Relaxed structures from a DFT study of Ta substituting for Al at the Σ3 (111)[1-10] symmetric tilt grain boundary in CsCl-type IrAl

They can include metastable forms and reference structures, such as a clean host or a free molecule. Learned potentials proposed many of the starting structures, and made any amorphous part.

A periodic cell (Al63Ir64Ta), relaxed in r2SCAN:
128
Lattice="11.9744 0 0 0 11.9744 0 0 0 11.9744" pbc="T T T"
Ir 5.99 5.991 0
Ir 8.976 5.991 -0.001
Ir 5.99 8.977 -0.001
Ir 8.976 8.977 -0.001
Ta 1.496 1.497 1.497
Al 4.524 1.497 1.497
Al 7.483 1.497 1.497
Al 10.442 1.497 1.497
Al 1.496 4.525 1.497
Al 4.502 4.504 1.497
Al 7.483 4.493 1.497
Al 10.464 4.504 1.497
Al 1.496 7.484 1.497
Al 4.49 7.484 1.497
Al 7.483 7.484 1.497
Al 10.476 7.484 1.497
Al 1.496 10.443 1.497
Al 4.502 10.464 1.497
Al 7.483 10.475 1.497
Al 10.464 10.464 1.497
Ir 3.013 3.012 3.015
Ir 5.99 2.998 2.998
Ir 8.976 2.998 2.999
Ir 11.954 3.011 3.015
Ir 2.997 5.991 2.998
Ir 5.99 5.991 2.995
Ir 8.976 5.991 2.995
Ir 11.969 5.99 2.999
Ir 2.997 8.978 2.998
Ir 5.99 8.977 2.995
Ir 8.976 8.977 2.995
Ir 11.969 8.978 2.998
Ir 3.012 11.956 3.014
Ir 5.99 11.97 2.998
Ir 8.976 11.97 2.998
Ir 11.953 11.957 3.015
Al 1.496 1.496 4.526
Al 4.502 1.497 4.503
Al 7.483 1.497 4.492
Al 10.464 1.497 4.504
Al 1.496 4.504 4.503
Al 4.505 4.507 4.506
Al 7.483 4.495 4.494
Al 10.461 4.507 4.506
Al 1.496 7.484 4.491
Al 4.492 7.484 4.493
Al 7.483 7.484 4.493
Al 10.474 7.484 4.494
Al 1.496 10.464 4.503
Al 4.505 10.461 4.506
Al 7.483 10.473 4.494
Al 10.461 10.461 4.506
Ir 5.99 -0.001 5.992
Ir 8.976 -0.001 5.992
Ir 2.997 2.998 5.992
Ir 5.99 2.995 5.992
Ir 8.976 2.994 5.992
Ir 11.969 2.998 5.992
Ir 2.994 5.991 5.991
Ir 5.989 5.99 5.99
Ir 8.977 5.99 5.991
Ir 11.973 5.991 5.992
Ir 2.994 8.977 5.991
Ir 5.989 8.978 5.99
Ir 8.977 8.978 5.99
Ir 11.972 8.977 5.991
Ir 2.997 11.97 5.992
Ir 11.969 11.97 5.992
Al 1.496 1.497 7.485
Al 4.491 1.497 7.485
Al 7.483 1.497 7.484
Al 10.475 1.497 7.484
Al 1.496 4.493 7.485
Al 4.493 4.495 7.485
Al 7.483 4.494 7.484
Al 10.473 4.495 7.484
Al 1.496 7.484 7.484
Al 4.491 7.484 7.485
Al 7.483 7.484 7.484
Al 10.475 7.484 7.484
Al 1.496 10.475 7.484
Al 4.492 10.473 7.484
Al 7.483 10.474 7.484
Al 10.473 10.473 7.484
Ir 5.99 -0.001 8.977
Ir 2.997 2.998 8.977
Ir 5.99 2.994 8.977
Ir 8.976 2.994 8.977
Ir 11.969 2.998 8.977
Ir 2.994 5.991 8.978
Ir 5.989 5.99 8.979
Ir 8.977 5.99 8.979
Ir 11.973 5.99 8.978
Ir 2.994 8.977 8.977
Ir 5.989 8.978 8.978
Ir 8.977 8.978 8.979
Ir 11.972 8.977 8.978
Ir 2.997 11.97 8.977
Ir 8.976 11.973 8.977
Ir 11.969 11.97 8.977
Al 1.495 1.497 10.443
Al 4.503 1.497 10.465
Al 7.483 1.497 10.477
Al 10.464 1.497 10.466
Al 1.496 4.504 10.466
Al 4.505 4.507 10.463
Al 7.483 4.495 10.476
Al 10.461 4.507 10.463
Al 1.496 7.484 10.478
Al 4.492 7.484 10.476
Al 7.483 7.484 10.476
Al 10.474 7.484 10.476
Al 1.495 10.464 10.466
Al 4.505 10.461 10.463
Al 7.483 10.473 10.475
Al 10.461 10.461 10.463
Ir 3.013 3.011 11.954
Ir 5.99 2.998 11.971
Ir 8.976 2.998 11.971
Ir 11.954 3.012 11.956
Ir 2.997 5.99 11.971
Ir 11.969 5.99 11.971
Ir 2.997 8.978 11.97
Ir 11.969 8.977 11.971
Ir 3.012 11.957 11.954
Ir 5.99 11.97 11.97
Ir 8.976 11.97 11.971
Ir 11.953 11.956 11.955

A periodic cell (Al63Ir64Ta), relaxed in r2SCAN with the first 20 atoms held:
128
Lattice="8.4672 0 0 4.2336 7.3328 0 0 0 28.9184" pbc="T T T"
Al 3.175 0.611 0
Al 7.409 0.611 0
Al 5.292 4.277 0
Al 9.526 4.277 0
Ir 3.175 3.055 1.289
Ir 7.409 3.055 1.289
Ir 5.292 6.722 1.289
Ir 9.526 6.722 1.289
Al 1.058 1.833 1.959
Al 5.292 1.833 1.959
Al 3.175 5.5 1.959
Al 7.409 5.5 1.959
Al 1.058 1.833 26.959
Al 5.292 1.833 26.959
Al 3.175 5.5 26.959
Al 7.409 5.5 26.959
Ir 3.175 3.055 27.63
Ir 7.409 3.055 27.63
Ir 5.292 6.722 27.63
Ir 9.526 6.722 27.63
Ir 3.175 0.611 2.967
Ir 7.409 0.611 2.967
Ir 5.292 4.277 2.966
Ir 9.525 4.277 2.966
Al 3.176 3.055 3.782
Al 7.409 3.055 3.783
Al 5.293 6.722 3.783
Al 9.526 6.722 3.783
Ir 1.059 1.833 4.659
Ir 5.293 1.833 4.658
Ir 3.176 5.5 4.658
Ir 7.409 5.5 4.658
Al 3.177 0.611 5.486
Al 7.41 0.612 5.488
Al 5.293 4.278 5.486
Al 9.527 4.278 5.486
Ir 3.177 3.056 6.373
Ir 7.411 3.055 6.374
Ir 5.293 6.723 6.374
Ir 9.528 6.723 6.374
Al 1.06 1.834 7.225
Al 5.295 1.834 7.225
Al 3.178 5.502 7.225
Al 7.411 5.5 7.223
Ir 3.178 0.611 8.076
Ir 7.411 0.612 8.081
Ir 5.296 4.279 8.076
Ir 9.527 4.279 8.076
Al 3.178 3.057 8.955
Al 7.412 3.056 8.966
Al 5.294 6.724 8.966
Al 9.53 6.724 8.966
Ir 1.064 1.836 9.793
Ir 5.293 1.836 9.793
Ir 3.178 5.498 9.793
Ir 7.412 5.501 9.791
Al 3.179 0.615 10.662
Al 7.412 0.613 10.675
Al 5.294 4.278 10.662
Al 9.531 4.278 10.662
Ir 3.18 3.058 11.499
Ir 7.412 3.061 11.492
Ir 5.299 6.722 11.491
Ir 9.526 6.722 11.491
Al 5.305 1.831 12.488
Al 9.521 1.83 12.487
Al 7.412 5.502 12.487
Al 11.647 5.512 12.488
Ir 3.179 0.633 13.156
Ir 7.413 0.613 13.183
Ir 5.28 4.27 13.157
Ir 9.547 4.27 13.155
Ta 3.177 3.057 14.459
Al 7.418 3.099 14.459
Al 5.334 6.708 14.46
Al 9.497 6.705 14.459
Ir 7.413 0.614 15.736
Ir 3.179 0.634 15.763
Ir 5.279 4.271 15.761
Ir 9.547 4.271 15.763
Al 5.305 1.831 16.43
Al 9.521 1.831 16.432
Al 7.412 5.502 16.431
Al 11.646 5.513 16.43
Ir 3.18 3.059 17.42
Ir 7.412 3.062 17.427
Ir 5.299 6.723 17.427
Ir 9.526 6.723 17.427
Al 7.412 0.614 18.244
Al 3.178 0.616 18.256
Al 5.294 4.279 18.256
Al 9.531 4.279 18.256
Ir 1.064 1.837 19.125
Ir 5.293 1.837 19.125
Ir 3.178 5.5 19.125
Ir 7.412 5.502 19.128
Al 3.178 3.058 19.963
Al 7.412 3.057 19.953
Al 5.294 6.725 19.953
Al 9.529 6.725 19.953
Ir 3.177 0.612 20.843
Ir 7.411 0.613 20.837
Ir 5.295 4.28 20.843
Ir 9.527 4.28 20.843
Al 1.06 1.835 21.694
Al 5.295 1.835 21.694
Al 3.177 5.503 21.694
Al 7.411 5.502 21.696
Ir 3.177 3.057 22.546
Ir 7.41 3.056 22.545
Ir 5.293 6.724 22.545
Ir 9.528 6.724 22.544
Al 3.176 0.612 23.432
Al 7.41 0.612 23.43
Al 5.293 4.279 23.432
Al 9.527 4.279 23.432
Ir 1.059 1.834 24.26
Ir 5.293 1.834 24.26
Ir 3.176 5.501 24.26
Ir 7.409 5.5 24.261
Al 3.176 3.056 25.136
Al 7.409 3.056 25.136
Al 5.292 6.723 25.136
Al 9.526 6.723 25.136
Ir 3.175 0.611 25.952
Ir 7.409 0.611 25.951
Ir 5.292 4.278 25.952
Ir 9.525 4.278 25.952

A periodic cell (Al63Ir64Ta), relaxed in r2SCAN with the first 20 atoms held:
128
Lattice="8.4672 0 0 4.2336 7.3328 0 0 0 28.9184" pbc="T T T"
Al 3.175 0.611 0
Al 7.409 0.611 0
Al 5.292 4.277 0
Al 9.526 4.277 0
Ir 3.175 3.055 1.289
Ir 7.409 3.055 1.289
Ir 5.292 6.722 1.289
Ir 9.526 6.722 1.289
Al 1.058 1.833 1.959
Al 5.292 1.833 1.959
Al 3.175 5.5 1.959
Al 7.409 5.5 1.959
Al 1.058 1.833 26.959
Al 5.292 1.833 26.959
Al 3.175 5.5 26.959
Al 7.409 5.5 26.959
Ir 3.175 3.055 27.63
Ir 7.409 3.055 27.63
Ir 5.292 6.722 27.63
Ir 9.526 6.722 27.63
Ir 3.175 0.611 2.966
Ir 7.408 0.611 2.966
Ir 5.291 4.278 2.964
Ir 9.525 4.278 2.965
Al 3.176 3.056 3.779
Al 7.409 3.057 3.779
Al 5.293 6.723 3.779
Al 9.526 6.723 3.781
Ir 1.059 1.834 4.654
Ir 5.293 1.833 4.656
Ir 3.175 5.501 4.657
Ir 7.41 5.501 4.657
Al 3.177 0.613 5.482
Al 7.41 0.612 5.483
Al 5.293 4.279 5.479
Al 9.527 4.28 5.482
Ir 3.177 3.057 6.369
Ir 7.411 3.057 6.369
Ir 5.294 6.724 6.369
Ir 9.527 6.724 6.374
Al 1.061 1.835 7.21
Al 5.295 1.834 7.218
Al 3.176 5.503 7.218
Al 7.413 5.503 7.219
Ir 3.175 0.616 8.075
Ir 7.415 0.616 8.076
Ir 5.295 4.28 8.066
Ir 9.528 4.276 8.075
Al 3.177 3.058 8.949
Al 7.414 3.057 8.949
Al 5.295 6.727 8.949
Al 9.529 6.725 8.961
Ir 1.063 1.837 9.812
Ir 5.296 1.839 9.785
Ir 3.182 5.502 9.785
Ir 7.41 5.502 9.785
Al 5.296 4.281 10.638
Al 3.191 0.609 10.665
Al 7.402 0.609 10.665
Al 9.53 4.294 10.665
Ir 3.206 3.074 11.476
Ir 7.388 3.074 11.477
Ir 5.297 6.696 11.477
Ir 9.531 6.726 11.492
Al 5.296 1.843 12.501
Al 3.185 5.5 12.501
Al 7.408 5.5 12.502
Ta 1.062 1.837 12.554
Ir 5.297 4.281 13.145
Ir 3.202 0.603 13.179
Ir 7.391 0.602 13.18
Ir 9.531 4.307 13.178
Al 3.217 3.08 14.51
Al 7.379 3.081 14.51
Al 5.299 6.684 14.509
Al 9.53 6.725 14.582
Ir 3.182 0.612 15.776
Ir 7.41 0.611 15.776
Ir 5.297 4.28 15.758
Ir 9.53 4.283 15.776
Al 1.062 1.835 16.449
Al 5.296 1.836 16.437
Al 3.179 5.502 16.437
Al 7.413 5.502 16.439
Ir 3.18 3.058 17.444
Ir 7.413 3.058 17.443
Ir 5.296 6.724 17.443
Ir 9.53 6.725 17.446
Al 3.179 0.614 18.264
Al 7.414 0.614 18.264
Al 5.296 4.28 18.256
Al 9.53 4.279 18.264
Ir 1.062 1.835 19.138
Ir 5.296 1.835 19.135
Ir 3.178 5.502 19.135
Ir 7.413 5.502 19.135
Al 3.179 3.057 19.964
Al 7.412 3.057 19.964
Al 5.295 6.723 19.964
Al 9.529 6.724 19.969
Ir 3.178 0.613 20.85
Ir 7.412 0.613 20.85
Ir 5.295 4.279 20.848
Ir 9.528 4.279 20.85
Al 1.061 1.835 21.702
Al 5.295 1.835 21.7
Al 3.178 5.501 21.7
Al 7.411 5.501 21.701
Ir 3.177 3.057 22.551
Ir 7.41 3.056 22.551
Ir 5.294 6.723 22.551
Ir 9.528 6.723 22.552
Al 3.177 0.612 23.437
Al 7.41 0.612 23.437
Al 5.294 4.278 23.436
Al 9.527 4.278 23.437
Ir 1.059 1.834 24.265
Ir 5.293 1.834 24.265
Ir 3.176 5.5 24.265
Ir 7.41 5.5 24.265
Al 3.176 3.056 25.139
Al 7.41 3.056 25.138
Al 5.293 6.722 25.138
Al 9.526 6.722 25.139
Ir 3.175 0.611 25.955
Ir 7.409 0.611 25.955
Ir 5.292 4.277 25.955
Ir 9.525 4.278 25.955

A slab (Al63Ir64Ta), relaxed in r2SCAN with the first 20 atoms held:
128
Lattice="8.4672 0 0 4.2336 7.3328 0 0 0 40.12" pbc="T T F"
Al 5.289 1.839 17.598
Al 9.523 1.839 17.598
Al 7.406 5.506 17.598
Al 11.639 5.506 17.598
Ir 3.172 3.061 18.259
Ir 7.406 3.061 18.259
Ir 5.289 6.728 18.259
Ir 9.523 6.728 18.259
Al 3.172 0.617 19.563
Al 7.406 0.617 19.563
Al 5.289 4.283 19.563
Al 9.523 4.283 19.563
Ir 3.172 3.061 20.841
Ir 7.406 3.061 20.841
Ir 5.289 6.728 20.841
Ir 9.523 6.728 20.841
Al 5.289 1.839 21.519
Al 9.523 1.839 21.519
Al 7.406 5.506 21.519
Al 11.639 5.506 21.519
Ir 3.172 0.618 6.494
Ir 7.406 0.618 6.494
Ir 5.289 4.284 6.494
Ir 9.523 4.284 6.494
Al 5.289 1.839 7.07
Al 9.523 1.839 7.07
Al 7.406 5.505 7.07
Al 11.639 5.505 7.07
Ir 3.172 3.061 8.055
Ir 7.406 3.061 8.055
Ir 5.289 6.727 8.055
Ir 9.523 6.727 8.055
Al 3.172 0.616 8.882
Al 7.406 0.616 8.882
Al 5.289 4.282 8.882
Al 9.523 4.282 8.882
Ir 5.289 1.839 9.762
Ir 9.523 1.839 9.762
Ir 7.406 5.505 9.762
Ir 11.639 5.505 9.762
Al 3.172 3.06 10.568
Al 7.406 3.06 10.568
Al 5.289 6.726 10.567
Al 9.523 6.726 10.567
Ir 3.172 0.616 11.48
Ir 7.406 0.616 11.48
Ir 5.289 4.282 11.48
Ir 9.523 4.282 11.48
Al 5.289 1.838 12.322
Al 9.523 1.838 12.322
Al 7.406 5.504 12.322
Al 11.639 5.504 12.322
Ir 3.172 3.06 13.176
Ir 7.406 3.06 13.176
Ir 5.289 6.727 13.176
Ir 9.523 6.727 13.176
Al 3.172 0.616 14.061
Al 7.406 0.616 14.061
Al 5.289 4.283 14.061
Al 9.523 4.283 14.061
Ir 5.289 1.839 14.891
Ir 9.523 1.839 14.891
Ir 7.406 5.505 14.891
Ir 11.639 5.505 14.891
Al 3.172 3.061 15.764
Al 7.406 3.061 15.764
Al 5.289 6.727 15.764
Al 9.523 6.727 15.764
Ir 3.173 0.617 16.582
Ir 7.406 0.617 16.582
Ir 5.289 4.284 16.582
Ir 9.523 4.284 16.582
Ir 3.173 0.616 22.523
Ir 7.405 0.617 22.523
Ir 5.289 4.283 22.522
Ir 9.523 4.284 22.523
Al 3.172 3.059 23.338
Al 7.406 3.059 23.338
Al 5.289 6.726 23.338
Al 9.523 6.726 23.339
Ir 5.289 1.837 24.216
Ir 9.523 1.837 24.215
Ir 7.407 5.504 24.216
Ir 11.639 5.504 24.216
Al 3.172 0.614 25.048
Al 7.406 0.614 25.048
Al 5.289 4.281 25.044
Al 9.523 4.281 25.048
Ir 3.172 3.058 25.928
Ir 7.406 3.058 25.928
Ir 5.289 6.725 25.927
Ir 9.523 6.725 25.934
Al 5.289 1.834 26.789
Al 9.523 1.835 26.787
Al 7.407 5.502 26.789
Al 11.638 5.502 26.789
Ir 3.168 0.614 27.64
Ir 7.41 0.614 27.64
Ir 5.289 4.279 27.631
Ir 9.523 4.274 27.641
Al 3.168 3.053 28.506
Al 7.411 3.053 28.506
Al 5.289 6.728 28.506
Al 9.523 6.722 28.523
Ir 5.289 1.834 29.349
Ir 7.405 5.499 29.35
Ir 11.641 5.499 29.35
Ir 9.523 1.833 29.39
Al 5.289 4.276 30.227
Al 3.183 0.605 30.263
Al 7.395 0.605 30.263
Al 9.523 4.29 30.263
Ir 3.19 3.065 31.028
Ir 7.388 3.065 31.028
Ir 5.289 6.699 31.029
Ir 9.523 6.721 31.06
Al 5.289 1.838 32.146
Al 3.176 5.498 32.148
Al 7.402 5.498 32.148
Ta 9.523 1.832 32.229
Ir 5.289 4.278 32.728
Ir 3.206 0.592 32.774
Ir 7.372 0.592 32.774
Ir 9.523 4.316 32.774
Al 3.239 3.093 33.643
Al 7.34 3.092 33.643
Al 5.289 6.645 33.644
Al 9.523 6.719 33.691

A slab (Al63Ir64Ta), relaxed in r2SCAN with the first 20 atoms held:
128
Lattice="8.4672 0 0 4.2336 7.3328 0 0 0 40.12" pbc="T T F"
Al 5.289 1.839 17.598
Al 9.523 1.839 17.598
Al 7.406 5.506 17.598
Al 11.639 5.506 17.598
Ir 3.172 3.061 18.259
Ir 7.406 3.061 18.259
Ir 5.289 6.728 18.259
Ir 9.523 6.728 18.259
Al 3.172 0.617 19.563
Al 7.406 0.617 19.563
Al 5.289 4.283 19.563
Al 9.523 4.283 19.563
Ir 3.172 3.061 20.841
Ir 7.406 3.061 20.841
Ir 5.289 6.728 20.841
Ir 9.523 6.728 20.841
Al 5.289 1.839 21.519
Al 9.523 1.839 21.519
Al 7.406 5.506 21.519
Al 11.639 5.506 21.519
Ir 3.186 0.608 6.442
Ir 7.391 0.608 6.442
Ir 9.522 4.298 6.444
Ir 5.289 4.284 6.521
Al 5.289 1.838 7.04
Ta 9.522 1.838 6.991
Al 7.406 5.505 7.039
Al 11.639 5.505 7.039
Ir 3.197 3.075 8.032
Ir 7.38 3.075 8.032
Ir 5.289 6.698 8.033
Ir 9.522 6.727 8.062
Al 3.18 0.611 8.863
Al 7.397 0.611 8.863
Al 5.289 4.282 8.916
Al 9.523 4.291 8.864
Ir 9.523 1.837 9.736
Ir 5.289 1.841 9.757
Ir 7.403 5.503 9.757
Ir 11.642 5.503 9.757
Al 3.173 3.06 10.568
Al 7.405 3.06 10.568
Al 5.289 6.725 10.569
Al 9.523 6.726 10.572
Ir 3.167 0.619 11.47
Ir 7.41 0.619 11.47
Ir 5.289 4.282 11.487
Ir 9.523 4.276 11.47
Al 5.289 1.837 12.319
Al 9.523 1.838 12.329
Al 7.407 5.505 12.319
Al 11.638 5.505 12.319
Ir 3.171 3.06 13.175
Ir 7.406 3.06 13.175
Ir 5.289 6.727 13.175
Ir 9.523 6.727 13.169
Al 3.172 0.617 14.059
Al 7.406 0.617 14.059
Al 5.289 4.283 14.064
Al 9.523 4.282 14.059
Ir 5.289 1.838 14.888
Ir 9.523 1.839 14.892
Ir 7.407 5.506 14.888
Ir 11.638 5.506 14.888
Al 3.172 3.061 15.764
Al 7.406 3.061 15.764
Al 5.289 6.727 15.764
Al 9.523 6.727 15.764
Ir 3.173 0.617 16.58
Ir 7.405 0.618 16.58
Ir 5.289 4.284 16.581
Ir 9.523 4.284 16.58
Ir 3.172 0.617 22.521
Ir 7.406 0.617 22.521
Ir 5.289 4.283 22.521
Ir 9.523 4.283 22.521
Al 3.172 3.059 23.339
Al 7.406 3.059 23.339
Al 5.289 6.726 23.339
Al 9.523 6.726 23.339
Ir 5.289 1.837 24.214
Ir 9.523 1.837 24.214
Ir 7.406 5.504 24.213
Ir 11.64 5.504 24.214
Al 3.172 0.614 25.048
Al 7.406 0.614 25.048
Al 5.289 4.281 25.048
Al 9.523 4.281 25.048
Ir 3.172 3.058 25.924
Ir 7.406 3.058 25.924
Ir 5.289 6.724 25.924
Ir 9.523 6.724 25.924
Al 5.289 1.835 26.792
Al 9.523 1.835 26.792
Al 7.406 5.501 26.791
Al 11.64 5.501 26.792
Ir 3.172 0.612 27.632
Ir 7.406 0.612 27.632
Ir 5.289 4.278 27.632
Ir 9.523 4.278 27.632
Al 3.172 3.056 28.51
Al 7.406 3.056 28.51
Al 5.289 6.722 28.51
Al 9.523 6.722 28.51
Ir 5.289 1.833 29.347
Ir 9.523 1.833 29.347
Ir 7.406 5.499 29.347
Ir 11.64 5.499 29.347
Al 3.172 0.611 30.26
Al 7.406 0.611 30.26
Al 5.289 4.278 30.26
Al 9.523 4.278 30.26
Ir 3.172 3.055 31.018
Ir 7.406 3.055 31.018
Ir 5.289 6.721 31.018
Ir 9.523 6.721 31.018
Al 5.289 1.834 32.158
Al 9.523 1.834 32.159
Al 7.406 5.501 32.159
Al 11.64 5.501 32.159
Ir 3.173 0.613 32.749
Ir 7.406 0.613 32.749
Ir 5.289 4.279 32.749
Ir 9.523 4.279 32.749
Al 3.172 3.054 33.623
Al 7.406 3.053 33.623
Al 5.289 6.72 33.623
Al 9.523 6.72 33.623

A slab (Al63Ir64Ta), relaxed in r2SCAN with the first 20 atoms held:
128
Lattice="8.4672 0 0 4.2336 7.3328 0 0 0 40.12" pbc="T T F"
Al 5.289 1.839 17.598
Al 9.523 1.839 17.598
Al 7.406 5.506 17.598
Al 11.639 5.506 17.598
Ir 3.172 3.061 18.259
Ir 7.406 3.061 18.259
Ir 5.289 6.728 18.259
Ir 9.523 6.728 18.259
Al 3.172 0.617 19.563
Al 7.406 0.617 19.563
Al 5.289 4.283 19.563
Al 9.523 4.283 19.563
Ir 3.172 3.061 20.841
Ir 7.406 3.061 20.841
Ir 5.289 6.728 20.841
Ir 9.523 6.728 20.841
Al 5.289 1.839 21.519
Al 9.523 1.839 21.519
Al 7.406 5.506 21.519
Al 11.639 5.506 21.519
Ir 3.172 0.619 6.361
Ir 7.405 0.617 6.476
Ir 5.287 4.284 6.476
Ir 9.523 4.284 6.476
Al 11.639 5.505 6.902
Al 5.302 1.846 6.981
Al 9.509 1.846 6.981
Al 7.405 5.49 6.98
Ir 3.172 3.115 8.009
Ir 5.242 6.7 8.009
Ir 9.568 6.7 8.009
Ir 7.405 3.06 8.061
Ta 3.172 0.616 8.739
Al 7.405 0.623 8.868
Al 5.295 4.278 8.868
Al 9.515 4.278 8.868
Ir 5.304 1.847 9.748
Ir 9.506 1.847 9.748
Ir 7.405 5.487 9.747
Ir 11.639 5.504 9.747
Al 3.172 3.072 10.563
Al 7.405 3.06 10.587
Al 5.278 6.72 10.563
Al 9.533 6.72 10.563
Ir 3.172 0.616 11.484
Ir 7.405 0.619 11.471
Ir 5.291 4.281 11.472
Ir 9.52 4.281 11.472
Al 5.289 1.838 12.323
Al 9.522 1.838 12.323
Al 7.405 5.505 12.323
Al 11.639 5.504 12.315
Ir 3.172 3.061 13.171
Ir 7.405 3.061 13.178
Ir 5.288 6.727 13.171
Ir 9.523 6.727 13.171
Al 3.172 0.617 14.067
Al 7.406 0.615 14.06
Al 5.288 4.284 14.06
Al 9.524 4.284 14.06
Ir 5.289 1.839 14.889
Ir 9.522 1.839 14.889
Ir 7.406 5.505 14.889
Ir 11.639 5.506 14.886
Al 3.172 3.062 15.764
Al 7.406 3.061 15.768
Al 5.288 6.727 15.764
Al 9.523 6.727 15.764
Ir 3.172 0.618 16.581
Ir 7.406 0.617 16.579
Ir 5.288 4.285 16.579
Ir 9.523 4.285 16.579
Ir 3.172 0.617 22.522
Ir 7.406 0.617 22.521
Ir 5.289 4.283 22.521
Ir 9.523 4.283 22.521
Al 3.172 3.059 23.339
Al 7.406 3.059 23.339
Al 5.289 6.726 23.339
Al 9.523 6.726 23.339
Ir 5.289 1.837 24.214
Ir 9.523 1.837 24.214
Ir 7.406 5.504 24.214
Ir 11.639 5.504 24.214
Al 3.172 0.614 25.048
Al 7.406 0.614 25.048
Al 5.289 4.281 25.048
Al 9.523 4.281 25.048
Ir 3.172 3.058 25.925
Ir 7.406 3.058 25.925
Ir 5.289 6.724 25.925
Ir 9.523 6.724 25.925
Al 5.289 1.835 26.792
Al 9.523 1.835 26.792
Al 7.406 5.501 26.792
Al 11.639 5.501 26.792
Ir 3.172 0.612 27.633
Ir 7.406 0.612 27.633
Ir 5.289 4.278 27.633
Ir 9.523 4.278 27.633
Al 3.172 3.056 28.511
Al 7.406 3.056 28.511
Al 5.289 6.722 28.511
Al 9.523 6.722 28.511
Ir 5.289 1.833 29.348
Ir 9.523 1.833 29.348
Ir 7.406 5.499 29.348
Ir 11.639 5.499 29.348
Al 3.172 0.611 30.261
Al 7.406 0.611 30.261
Al 5.289 4.278 30.261
Al 9.523 4.278 30.261
Ir 3.172 3.054 31.019
Ir 7.406 3.055 31.019
Ir 5.289 6.721 31.019
Ir 9.523 6.721 31.019
Al 5.289 1.834 32.16
Al 9.523 1.834 32.16
Al 7.406 5.5 32.16
Al 11.64 5.501 32.16
Ir 3.173 0.612 32.75
Ir 7.406 0.613 32.75
Ir 5.289 4.279 32.75
Ir 9.523 4.279 32.75
Al 3.173 3.053 33.625
Al 7.406 3.054 33.625
Al 5.289 6.72 33.625
Al 9.523 6.719 33.625

A slab (Al63Ir64Ta), relaxed in r2SCAN with the first 20 atoms held:
128
Lattice="8.4672 0 0 4.2336 7.3328 0 0 0 40.12" pbc="T T F"
Al 5.289 1.839 17.598
Al 9.523 1.839 17.598
Al 7.406 5.506 17.598
Al 11.639 5.506 17.598
Ir 3.172 3.061 18.259
Ir 7.406 3.061 18.259
Ir 5.289 6.728 18.259
Ir 9.523 6.728 18.259
Al 3.172 0.617 19.563
Al 7.406 0.617 19.563
Al 5.289 4.283 19.563
Al 9.523 4.283 19.563
Ir 3.172 3.061 20.841
Ir 7.406 3.061 20.841
Ir 5.289 6.728 20.841
Ir 9.523 6.728 20.841
Al 5.289 1.839 21.519
Al 9.523 1.839 21.519
Al 7.406 5.506 21.519
Al 11.639 5.506 21.519
Ir 3.172 0.619 6.496
Ir 7.406 0.619 6.496
Ir 5.289 4.285 6.496
Ir 9.523 4.286 6.496
Al 5.289 1.84 7.071
Al 9.523 1.84 7.071
Al 7.406 5.506 7.071
Al 11.639 5.506 7.071
Ir 3.172 3.062 8.056
Ir 7.406 3.062 8.056
Ir 5.289 6.728 8.056
Ir 9.523 6.728 8.056
Al 3.172 0.617 8.883
Al 7.406 0.617 8.883
Al 5.289 4.284 8.883
Al 9.523 4.283 8.883
Ir 5.289 1.839 9.763
Ir 9.523 1.839 9.763
Ir 7.406 5.506 9.763
Ir 11.639 5.506 9.763
Al 3.172 3.061 10.568
Al 7.406 3.061 10.568
Al 5.289 6.727 10.568
Al 9.523 6.727 10.568
Ir 3.172 0.617 11.48
Ir 7.406 0.617 11.48
Ir 5.289 4.283 11.481
Ir 9.523 4.283 11.481
Al 5.289 1.839 12.322
Al 9.523 1.839 12.322
Al 7.406 5.505 12.322
Al 11.639 5.505 12.322
Ir 3.172 3.061 13.177
Ir 7.406 3.061 13.177
Ir 5.289 6.727 13.177
Ir 9.523 6.727 13.177
Al 3.172 0.617 14.062
Al 7.406 0.617 14.062
Al 5.289 4.283 14.062
Al 9.523 4.283 14.062
Ir 5.289 1.839 14.891
Ir 9.523 1.839 14.891
Ir 7.406 5.506 14.891
Ir 11.639 5.505 14.891
Al 3.172 3.061 15.765
Al 7.406 3.061 15.764
Al 5.289 6.727 15.764
Al 9.523 6.727 15.764
Ir 3.172 0.618 16.582
Ir 7.406 0.618 16.582
Ir 5.289 4.284 16.583
Ir 9.523 4.284 16.582
Ir 3.172 0.616 22.523
Ir 7.406 0.617 22.523
Ir 5.289 4.283 22.523
Ir 9.522 4.283 22.523
Al 3.172 3.059 23.337
Al 7.406 3.059 23.338
Al 5.289 6.726 23.338
Al 9.523 6.726 23.339
Ir 5.29 1.837 24.216
Ir 9.522 1.837 24.216
Ir 7.406 5.504 24.218
Ir 11.639 5.505 24.216
Al 3.172 0.614 25.046
Al 7.406 0.615 25.049
Al 5.289 4.281 25.046
Al 9.522 4.281 25.046
Ir 3.172 3.058 25.926
Ir 7.406 3.055 25.932
Ir 5.287 6.726 25.932
Ir 9.525 6.726 25.932
Al 5.289 1.835 26.788
Al 9.522 1.835 26.788
Al 7.406 5.502 26.789
Al 11.639 5.502 26.789
Ir 3.172 0.612 27.636
Ir 5.289 4.278 27.636
Ir 9.523 4.278 27.636
Ir 7.406 0.612 27.654
Al 3.172 3.056 28.495
Al 7.406 3.055 28.511
Al 5.289 6.722 28.511
Al 9.523 6.722 28.511
Ir 7.406 5.499 29.349
Ir 1.069 1.841 29.36
Ir 5.276 1.841 29.36
Ir 3.172 5.484 29.361
Al 3.172 0.602 30.247
Al 5.296 4.281 30.248
Al 9.515 4.281 30.248
Al 7.406 0.61 30.276
Ir 7.406 3.072 31.032
Ir 5.304 6.712 31.032
Ir 9.507 6.712 31.032
Ir 3.172 3.054 31.096
Al 5.328 1.809 32.118
Al 9.483 1.809 32.118
Al 11.639 5.546 32.124
Al 7.405 5.498 32.183
Ir 7.406 0.611 32.785
Ir 3.172 0.653 32.776
Ir 5.25 4.254 32.777
Ir 9.561 4.254 32.776
Al 7.406 3.045 33.618
Al 5.282 6.722 33.618
Al 9.53 6.722 33.618
Ta 3.172 3.051 33.676
